Calculated properties

SrAu<sub>2</sub>Zn<sub>2</sub> (100) surface in I4/mmm, No. 139, thickness t = 8.4 Å | r2SCAN+D3(BJ) (remark: doubtful) | electronic DOS in a window of about ±0.2 eV centered on the Fermi energy: 0.418 states/eV per atom
SrPdAgAs2 in P4/nmm, (100) surface, 4.4 Å film | r2SCAN+D3(BJ)-ATM | electronic DOS in a window of about ±0.2 eV centered on the Fermi energy: 0.430 states/eV per atom
Hf<sub>2</sub>WTiO<sub>8</sub> (001) surface in Immm, No. 71, thickness t = 10.1 Å | PBEsol | electronic DOS in a window of about ±0.2 eV centered on the Fermi energy: 0.335 states/eV per atom | spin polarization near the Fermi level: 52.21 % | highest spin moment of any atom: 0.980 Bohr magnetons
Ba<sub>2</sub>SrIn (110) surface in I-4, No. 82, thickness t = 10.0 Å | rev-vdW-DF2 | electronic DOS in a window of about ±0.2 eV centered on the Fermi energy: 1.343 states/eV per atom
Mo4BSi in P4/mcc, (101) surface, 7.4 Å film | LDA | electronic DOS in a window of about ±0.2 eV centered on the Fermi energy: 0.658 states/eV per atom
Fe<sub>4</sub>Ir, (110) film, thickness ≈ 9 Å, indexed as {310} in the underlying cubic cell | HSE06 | electronic DOS in a window of about ±0.2 eV centered on the Fermi energy: 0.309 states/eV per atom | spin polarization near the Fermi level: -29.67 % | highest spin moment of any atom: 3.368 Bohr magnetons
MgScRhZn in F-43m, No. 216 | r2SCAN | electronic DOS in a window of about ±0.2 eV centered on the Fermi energy: 0.545 states/eV per atom | average electron speed at the Fermi level: 6.266 10⁵ m/s
Hf<sub>3</sub>Ta<sub>2</sub>S<sub>2</sub>Se<sub>8</sub> in Cm, No. 8, sheet, 1 monolayer | rVV10 | electronic DOS in a window of about ±0.2 eV centered on the Fermi energy: 0.384 states/eV per atom
paramontroseite VO<sub>2</sub> (100) surface in Pnma, No. 62, thickness t = 13.9 Å | WC | electronic DOS in a window of about ±0.2 eV centered on the Fermi energy: 0.386 states/eV per atom | spin polarization near the Fermi level: 99.64 % | highest spin moment of any atom: 1.120 Bohr magnetons
Sc<sub>6</sub>N<sub>5</sub> (110) surface in C2/m, No. 12, thickness t = 13.6 Å | r2SCAN | electronic DOS in a window of about ±0.2 eV centered on the Fermi energy: 0.424 states/eV per atom
Ba3LaO4 in C2/m, (010) surface, 9.4 Å film | PBEsol | electronic DOS in a window of about ±0.2 eV centered on the Fermi energy: 0.354 states/eV per atom
Ni<sub>7</sub>GaP<sub>2</sub> (100) surface in I4/mmm, No. 139, thickness t = 7.2 Å | PBEsol | electronic DOS in a window of about ±0.2 eV centered on the Fermi energy: 0.644 states/eV per atom
Mg<sub>2</sub>HfZn<sub>3</sub>, (101) film, thickness ≈ 12 Å, indexed as {310} in the underlying cubic cell | r2SCAN | electronic DOS in a window of about ±0.2 eV centered on the Fermi energy: 0.483 states/eV per atom
La<sub>2</sub>Ni<sub>4</sub>P<sub>3</sub> (100) surface in I-4m2, No. 119, thickness t = 3.9 Å | HSE06 | electronic DOS in a window of about ±0.2 eV centered on the Fermi energy: 0.630 states/eV per atom
Rh4CoGa5 in P4/mmm, (110) surface, 8.4 Å film | PBEsol | electronic DOS in a window of about ±0.2 eV centered on the Fermi energy: 0.514 states/eV per atom | spin polarization near the Fermi level: -10.89 % | highest spin moment of any atom: 0.197 Bohr magnetons
TiBi<sub>2</sub> (101) surface in I4/mcm, No. 140, thickness t = 6.7 Å | PBEsol | electronic DOS in a window of about ±0.2 eV centered on the Fermi energy: 0.763 states/eV per atom
Ni2AgIn2 in P-3m1, (11-20) surface, 8.6 Å film | r2SCAN (remark: doubtful) | electronic DOS in a window of about ±0.2 eV centered on the Fermi energy: 0.590 states/eV per atom
Mn<sub>2</sub>PtPd (110) surface in Pmmm, No. 47, thickness t = 8.9 Å | BLYP (remark: not the ground state) | electronic DOS in a window of about ±0.2 eV centered on the Fermi energy: 0.466 states/eV per atom | spin polarization near the Fermi level: -14.80 % | highest spin moment of any atom: 3.903 Bohr magnetons
CaIrO<sub>3</sub> (110) surface in Cmcm, No. 63, thickness t = 9.0 Å | BLYP (remark: doubtful) | electronic DOS in a window of about ±0.2 eV centered on the Fermi energy: 0.488 states/eV per atom | highest spin moment of any atom: 0.000 Bohr magnetons
SrCaAu2Ga2 in P-3m1, (11-20) surface, 9.1 Å film | r2SCAN+SOC | electronic DOS in a window of about ±0.2 eV centered on the Fermi energy: 0.544 states/eV per atom
L12 TaCo<sub>3</sub> (311) surface, thickness t = 4.3 Å | r2SCAN | electronic DOS in a window of about ±0.2 eV centered on the Fermi energy: 0.884 states/eV per atom | spin polarization near the Fermi level: -50.09 % | highest spin moment of any atom: 1.641 Bohr magnetons
WAgCu in I4mm, (110) surface, 13.5 Å film | r2SCAN | electronic DOS in a window of about ±0.2 eV centered on the Fermi energy: 0.618 states/eV per atom
Ru<sub>3</sub>Co<sub>2</sub>Cu in Amm2, No. 38 | r2SCAN | electronic DOS in a window of about ±0.2 eV centered on the Fermi energy: 0.858 states/eV per atom | spin polarization near the Fermi level: 8.56 % | highest spin moment of any atom: 1.799 Bohr magnetons
RuNi<sub>2</sub>Ga<sub>3</sub> (101) surface in P4/mmm, No. 123, thickness t = 8.4 Å | r2SCAN | electronic DOS in a window of about ±0.2 eV centered on the Fermi energy: 0.508 states/eV per atom